First-principles data

crystal & space group & system & functional & remark & result \\
\hline
Si3Ge (P-4m2) with Cd on 6.25% of the Ge sites (7.5×10²⁰ cm⁻³) & - & ordered alloy, periodic array of neutral dopants, at the undoped r2SCAN lattice, no spin-orbit coupling & HSE06 on r²SCAN geometries & not checked against measurements; unreliable, as the coarse k-mesh may polarize the carriers falsely; its carriers are neither clearly free nor bound & mag. moment/dopant 0.96 μB; spin magnetic moment at the Cd site 0.09 μB; spin moment on the atoms adjacent to Cd 0.19 μB \\
gaseous CH2(SiCl3)2 & - & name: bis(trichlorosilyl)methane & binary-encounter-Bethe (BEB) theory on G0W0 levels//ωB97X-D3(BJ) & this method missed its lab check & peak value of the total electron ionisation cross-section Q$_{ion}$ 27.7 Å² \\
theta-Al$_{2}$O$_{3}$ & - & silicon-for-aluminum substitution, charge 0, spin 1/2, on the Al site with 4 O at a mean 1.77 Å, about C1 symmetry, nucleus: Al with 4 O at 1.77 to 1.83 Å, 2.56 Å from the atom with the most spin & DFT-HSE06 & this charge is never the stable one; the isotropic part lacks core polarization & smallest-magnitude principal value of the ²⁷Al hyperfine tensor 129 MHz; intermediate-magnitude principal value of the ²⁷Al hyperfine tensor 129 MHz; ²⁷Al principal hyperfine constant A$_{ii}$ (largest in magnitude) 175 MHz \\
hexagonal La$_{2}$O$_{3}$ & P$\bar{3}$m1, No. 164 & germanium-for-lanthanum substitution paired with the hydrogen interstitial, charge +1, spin 1/2, about Cs symmetry, nucleus: O with 1 H at 0.98 Å and 5 La at 2.58 to 2.85 Å, 3.28 Å from the atom with the most spin & DFT-HSE06 & this charge is never the stable one & Fermi contact hyperfine coupling a$_{iso}$ of ¹⁷O -14.8 MHz; A$_{dip}$(¹⁷O) (A∥ = A$_{iso}$ + 2A_dip) -3.74 MHz; electric quadrupole interaction constant eQV_zz/h of O-17 -7.05 MHz; nuclear quadrupole coupling asymmetry η 0.06; spin-up minus spin-down electron count in the atom's Voronoi cell 0.020 electrons; N$_{s}$↑ − N$_{s}$↓ in the atom's PAW sphere 0.002 electrons \\
gaseous Al(OiPr)3 & - & name: triisopropoxoaluminium & G0W0@ωB97X-D3(BJ)//ωB97X-D3(BJ) & not checked against measurements & negative of the energy of occupied level 14 relative to vacuum, counted from the highest, degenerate levels grouped 19.3 eV; negative of the energy of occupied level 15 relative to vacuum, counted from the highest, degenerate levels grouped 19.7 eV; negative of the energy of occupied level 16 relative to vacuum, counted from the highest, degenerate levels grouped 22.4 eV; negative of the energy of occupied level 17 relative to vacuum, counted from the highest, degenerate levels grouped 24.4 eV; negative of the energy of occupied level 18 relative to vacuum, counted from the highest, degenerate levels grouped 30.2 eV \\
amorphous Ga-Zn oxide (Ga:Zn = 5:1) & - & O atom (bonded to 2 Ga and 1 Zn; 2.70 Å from the defect) at interstitial H (charge -1; as a hydroxyl; nearest metals Zn at 2.5 Å, Ga at 2.5 Å, Ga at 2.6 Å, Ga at 2.6 Å and Ga at 2.8 Å) & DFT-r2SCAN & such values missed their lab check; a learned potential made the glass; metals trap two of the electrons & nuclear quadrupole coupling constant C_Q of ¹⁷O 5.85 MHz; asymmetry parameter of the nuclear quadrupole interaction 0.57 \\
amorphous In-Ga-O with In:Ga = 2:1 & - & In atom (bonded to 4 O and 1 H; to 5 O without the defect; 1.84 Å from the defect) at an O vacancy holding one H (charge +1; as H on metal; the missing O was bonded to 2 In and 1 Ga; nearest metals In at 1.9 Å, Ga at 2.0 Å, In at 2.5 Å, In at 3.4 Å and In at 3.4 Å) & HSE06 on r²SCAN geometries & such values missed their lab check, which had only other elements; a learned potential made the glass & ¹¹⁵In NMR quadrupolar coupling parameter C_Q -293 MHz \\
freestanding ZnO thin film with (0001) orientation and 7 cation layers derived from the wurtzite structure (P63mc) & - & 2 × 2, OH⁻ and H⁺ adsorbed on the positive and negative faces respectively, 2 of each per cell, 1 Mg for Zn per 36 Å² cell in the outermost cation layer on the negative side & r²SCAN+rVV10 & not checked against measurements & ECN_av(Mg) 3.9; mean distance from Mg to its bonded neighbours 1.942 angstrom; average Bader charge of Mg 1.66 e; mean change of the bond vectors well away from the dopants 0.00 angstrom \\